Calculated properties

Task: estimate the DFT-r2SCAN result for ZrTi2N (Cmmm).
Answer: density of states within about 0.4 eV of the Fermi level 0.551 states/eV per atom

Q: What does PET-MAD-S 1.6 (machine-learned potential) give for the (101) facet of ZrPd5In4 (P4/mmm) (9.8 Å thick)?
A: The surface energy is 1.36 J/m².